Calculated properties

r2SCAN run on Ta5Ru6Ga (Immm) finished: interband ε2 (0.5 eV) = 54, interband ε2 (0.75 eV) = 37, interband ε2 (1 eV) = 25, interband ε2 (1.25 eV) = 24, interband ε2 (1.5 eV) = 24, interband ε2 (2 eV) = 27
r2SCAN run on orthorhombic In6ScY5 (Immm) finished: interband ε2 (0.5 eV) = 16, interband ε2 (0.75 eV) = 21, interband ε2 (1 eV) = 40, interband ε2 (1.25 eV) = 42, interband ε2 (1.5 eV) = 32, interband ε2 (2 eV) = 25
r2SCAN+U run on Cs2KNiF6 (I4/mmm) finished: field gradient Vzz (Cs) = -1.71 ×10²¹ V/m², field gradient's asymmetry (Cs) = 0.00, quadrupole coupling size (Cs) = 0.142 MHz, highest NQR line (Cs) = 0.030 MHz, field gradient Vzz (K) = 1.17 ×10²¹ V/m², field gradient's asymmetry (K) = 0.00
r2SCAN run on cubic Mg23La6 (Fm-3m) finished: mean Bader basin volume (La) = 33.2 Å³, mean Bader basin volume (Mg) = 24.9 Å³
r2SCAN+rVV10 shifted to the HSE06 gap run on Rb2PbHgCl6 (R-3) finished: refractive index at 589 nm (across c) = 2.02, refractive index at 589 nm (along c) = 1.97
r2SCAN run on rhombohedral Nb3HfCa3N8 (R-3m) finished: unscreened plasma energy of free electrons = 3.03 eV, least unscreened plasma energy over polarisations = 2.72 eV, lowest plasmon = 1.02 eV, width of clear window above plasmon = 0.10 eV, sunlight absorbed by an opaque piece = 68 %, daylight through a 10 nm film = 54 %
r2SCAN run on Ba5Ge3 (P4/ncc) finished: mean Bader charge (Ba) = 1.09 e, mean Bader charge (Ge) = -1.81 e
r2SCAN+rVV10 run on trigonal NiRbCsH6 (P3m1) finished: energy of formation = -0.2 eV per atom
r2SCAN run on tetragonal FeMnCuTe4 (P4_122) finished: states at the Fermi level = 0.45 per eV per atom
r2SCAN run on orthorhombic CuIrLa2Ge4 (Amm2) finished: elastic constant (C44) = 55.4 GPa, elastic constant (C55) = 55.5 GPa, elastic constant (C66) = 46.0 GPa
r2SCAN+rVV10 run on rhombohedral Y8AsTe4S3 (R-3m) finished: mean Bader basin volume (Y) = 16.3 Å³, mean Bader basin volume (As) = 32.7 Å³, mean Bader basin volume (Te) = 39.2 Å³, mean Bader basin volume (S) = 28.1 Å³
HSE06 run on monoclinic AlH2P3O10 (P2_1/c) finished: calculated band gap = 8.0 eV
r2SCAN+U run on triclinic FeLi4P6O18 (P1) finished: mean Bader charge (Li) = 0.92 e, mean Bader charge (Fe) = 1.56 e, mean Bader charge (P) = 3.86 e, mean Bader charge (O) = -1.58 e
r2SCAN run on tetragonal AuPtRhHf (I-4m2) finished: bulk modulus = 216 GPa
r2SCAN with spin–orbit coupling run on trigonal Pb2BaCl6 (P-31m) finished: valence spin splitting = 0.00 meV, valence spin splitting coefficient α = 0.00 eV Å, conduction spin splitting = 0.00 meV, conduction spin splitting coefficient α = 0.00 eV Å
r2SCAN+U run on BaSm2NiO5 (Immm) finished: mean Bader basin volume (Ba) = 23.6 Å³, mean Bader basin volume (Sm) = 15.1 Å³, mean Bader basin volume (Ni) = 8.7 Å³, mean Bader basin volume (O) = 13.4 Å³
r2SCAN run on orthorhombic RhPdTe3 (Cmc2_1) finished: resistivity times mean free path along worst axis = 21.6 ×10⁻¹⁶ Ω m²
r2SCAN run on Ca2IrZn3Ge4 (P-4m2) finished: resistivity times mean free path along worst axis = 25.2 ×10⁻¹⁶ Ω m²
r2SCAN run on Li3Hg2Tl (P4/mmm) finished: reflectance (450 nm) = 80 %, reflectance (550 nm) = 73 %, reflectance (633 nm) = 80 %, reflectance (650 nm) = 81 %
r2SCAN run on Y2RhZn (Amm2) finished: interband ε2 (3 eV) = 12, interband ε2 (5 eV) = 4.7
r2SCAN run on tetragonal Cd2OS (I-42d) finished: hole mass (in the ab plane) = 1.7 m_e, hole mass (along c) = 0.61 m_e
r2SCAN run on tetragonal Zn3MnSr2Ge4 (P-4m2) finished: largest spin moment within a sphere = 4.01 μB
r2SCAN+rVV10 run on monoclinic HfTeS4 (P2/m) finished: energy of formation = -0.9 eV per atom
r2SCAN run on Ba3Pd3Pt (C2/m) finished: electrons per atom (filled shells, Ba 5p) = 6.0, band centre from the Fermi level (filled shells, Ba 5p) = -13.71 eV, electrons per atom (filled shells, Pd 4d) = 9.6, band centre from the Fermi level (filled shells, Pd 4d) = -2.46 eV, electrons per atom (filled shells, Pt 5d) = 9.4, band centre from the Fermi level (filled shells, Pt 5d) = -2.51 eV
r2SCAN shifted to the HSE06 gap run on monoclinic Pb2LiIO6 (C2/m) finished: refractive index at 589 nm (at 56° from c) = 2.25, refractive index at 589 nm (along b) = 2.25, refractive index at 589 nm (at 20° from a) = 2.26
r2SCAN+rVV10 run on orthorhombic PuCdKTe3 (Cmcm) finished: mean Bader basin volume (K) = 22.9 Å³, mean Bader basin volume (Cd) = 22.3 Å³, mean Bader basin volume (Pu) = 23.2 Å³, mean Bader basin volume (Te) = 46.6 Å³
r2SCAN run on tetragonal AuCoLaGe2 (I-4m2) finished: states at Fermi level with spin-orbit coupling = 0.31 per eV per atom
r2SCAN run on tetragonal Sn2AgY (P4/mmm) finished: electrons per atom (filled shells, Sn 5p) = 2.7, band centre from the Fermi level (filled shells, Sn 5p) = -2.95 eV
r2SCAN+rVV10 run on monoclinic BaSb2 (Pc) finished: mean Bader basin volume (Ba) = 29.6 Å³, mean Bader basin volume (Sb) = 40.3 Å³
r2SCAN run on tetragonal Pt2Y2Ca (P4/mbm) finished: permittivity at 633 nm (ε1) = -6.4, permittivity at 633 nm (ε2) = 14
r2SCAN+rVV10 run on monoclinic NpCaK2Se4 (P2/m) finished: energy of formation = -1.8 eV per atom
r2SCAN run on hexagonal Nb4C2BiS (P-6m2) finished: volume = 15 Å³ per atom